Within r2SCAN+rVV10, the reaction N-H* + Ru(PhEt)(Et-chd) → N-Ru(Et-chd)(PhEt·H)* (Ru(PhEt)(Et-chd) = (1-ethyl-1,4-cyclohexadiene)(ethylbenzene)ruthenium) at a full inhibitor layer of butanal (bound by butanal → C4H8O*; 0.9 per nm²) on amorphous Si$_3$N$_4$, surface groups: 4.3 NH$_2$/nm² + 4.3 NH/nm² (1.16 nm² supercell) (remark: an unconfirmed saddle; one patch of a glass that a learned potential made; the slab has a lower form) is found to have a d(H–C) of the reacting pair at the TS of 1.31 Å, a d(Ru–N) of the reacting pair at the TS of 2.25 Å, a d(N–H) of the reacting pair at the TS of 1.47 Å and a d(Ru–C) of the reacting pair at the TS of 3.00 Å.
The reaction O-H* + HfCp2Cl2 → O-Hf(C5H5)Cl2* + CpH (HfCp2Cl2 = dichlorobis(cyclopentadienyl)hafnium) at a full inhibitor layer of acetic acid (bound by AcOH + OH* → C2H3O2* + H2O; 3.4 per nm²), less one molecule per cell, on amorphous SiO$_2$ with 4.1×10¹⁴ OH/cm² (1.45 nm² supercell) was studied in r2SCAN+rVV10 (remark: one patch of a glass that a learned potential made; the slab has a lower form), where its d(H–C) of the reacting pair at the TS equals 1.39 Å, its d(Hf–O) of the reacting pair at the TS equals 2.18 Å, its d(O–H) of the reacting pair at the TS equals 1.27 Å, its shortest of the 5 reacting Hf–C distances at the transition state equals 2.50 Å and its reacting Hf-C distance at the transition state, longest of 5 equals 3.63 Å.